According to r²SCAN+rVV10, a surface F atom (bonded to Hf, and to Zr of the adsorbate; 0.6 Å below the adsorbate-free surface's top heavy atom) beside intact adsorbed ZrCl4 on fluorinated m-HfO2(-111) slab with 18.3 F atoms per nm² of surface (θ = 0.76 nm⁻²) (remark: the surface is metastable, as it has a lower form; partly dissociated, with a bond stretched by over 18%) has a bond length F-Hf of 1.98 Å and a bond length F-Zr (to the adsorbate) of 2.62 Å.